- SiP2 (silicon diphosphide) in No. 26: r2SCAN+rVV10 K0 30 GPa [observed: SiP2 (phase not stated): bulk modulus 128.4 GPa (298 K)]
- MnTcBr6 in P-31m: r2SCAN+U cell volume per atom 31.8 Å³ per atom
- CrOBr (chromium oxide bromide) in No. 59: DFT (r2SCAN) ρ 4.53 g/cm³, energy above the lowest-energy combination of other phases 56 meV atom⁻¹, E_coh 4.33 eV atom⁻¹
- Sn3Hf5C in No. 193: DFT (r2SCAN) formation energy -0.62 eV atom⁻¹
- hexagonal zinc metatitanate: r2SCAN+rVV10 calculated minimum direct energy gap 3.49 eV [observed: band gap 3.1 eV]
- NaCrTe2 in P-3m1: DFT-PBE formation energy -0.51 eV atom⁻¹
- CaSi3 in No. 139: DFT (r2SCAN) calculated bandgap energy 0.00 eV
- AlLa in No. 221: DFT-PBE magnetic moment 0.00 μ_B/atom
- Ta3O7F in Imm2: DFT (r2SCAN) cell volume per atom 12.2 Å³ per atom
- Fe5Li3O8 in No. 1: r2SCAN+U magnetic moment 0.19 μ_B/atom
- CrF2 (chromous fluoride) in No. 136: r2SCAN+U maximum magnetic moment on an individual atom 3.16 Bohr magnetons, saturation magnetic polarisation Js 1.12 T, E(lowest non-FM order) − E(FM) 2.9 meV per magnetic atom [observed: CrF2 (P21/c): ordered moment 3.96 μB (for Cr, 4.2 K)]
- MgBF6H in No. 67: r2SCAN+rVV10 ρ 2.34 g/cm³, energy above the lowest-energy combination of other phases 92 meV atom⁻¹, E_coh 4.71 eV atom⁻¹
- CdCa3O4 in No. 65: hybrid DFT (HSE06) calculated bandgap energy 4.19 eV
- Yb2RbBr5 in No. 140: r2SCAN+rVV10 formation energy -2.14 eV atom⁻¹
- Ni2NbLiSb2 in No. 122: hybrid DFT (HSE06) calculated minimum direct energy gap 0.88 eV
- CaO2 in P-1, no spin: DFT (r2SCAN) calculated minimum direct energy gap 3.89 eV
- ZnBePd2 in No. 123: DFT (r2SCAN) magnetic moment 0.00 μ_B/atom
- Zr2CrCuSe4 in No. 164: r2SCAN+rVV10 calculated bandgap energy 0.00 eV
- V3BaS6I2 in No. 150: DFT (r2SCAN) Debye sound velocity 0.95 km s⁻¹, maximum sound velocity over all directions 5.15 km s⁻¹, lowest elastic wave velocity along any direction 0.46 km s⁻¹, longitudinal acoustic impedance of the polycrystalline aggregate 10.2 MRayl, κ_min (Cahill, 300 K) 0.36 W/m-K
- OsSnSe in No. 31, spin-restricted: DFT (r2SCAN) cell volume per atom 19.7 Å³ per atom
- CdCrF6 in R-3: DFT (r2SCAN) maximum magnetic moment on an individual atom 1.62 Bohr magnetons, saturation magnetic polarisation Js 0.22 T, E(lowest non-FM order) − E(FM) 0.0 meV per magnetic atom
- Ba3As2O in P4mm: r2SCAN+rVV10 magnetic moment 0.00 μ_B/atom
- BiAuCs2 in No. 63, start: r²SCAN: GW (G₀W₀@r2SCAN) calculated bandgap energy 1.82 eV
- ZnBaSb2 in No. 44: DFT (r2SCAN) formation energy -0.76 eV atom⁻¹
- AlRhCoFe in No. 216: DFT-PBE cell volume per atom 12.7 Å³ per atom
- PbPdBa in No. 194: DFT-PBE magnetic moment 0.09 μ_B/atom
- Tl2AlF5 in P4/mmm: DFT (r2SCAN) calculated minimum direct energy gap 4.48 eV
- InNi2Zr2Sb in No. 122: DFT-PBE ρ 7.67 g/cm³, E_coh 5.12 eV atom⁻¹
- RuAlSrO5 in No. 15: DFT (r2SCAN) ρ 4.86 g/cm³, E_coh 5.61 eV atom⁻¹
- HfZnTeO6 in No. 149: r2SCANh magnetic moment 0.00 μ_B/atom
- Gd7FeI12 in R-3: r2SCAN+rVV10 formation energy -1.37 eV atom⁻¹
- MnTeO4 in No. 8: DFT (r2SCAN) formation energy -1.42 eV atom⁻¹